First-principles data

At the GGA-PBE level, Mn1 W1 (space group R$\bar{3}$m) (remark: not the ground state) shows a N(E$_{F}$) of 1.121 states/eV per atom, a mean Fermi velocity ⟨v$_{F}$⟩ of 4.225 10⁵ m/s, a degree of spin polarisation around E$_{F}$ of 13.89 %, a maximum local spin moment of 1.634 μ_B and an energy per atom referenced to the Cmmm structure of 244.3 meV per atom.